Pb2ZrHfO6 (space group P4mm) | TASK | me* 0.35 m₀
Ga3PAs2 (space group #186) | revPBE | calculated energy gap 0.43 eV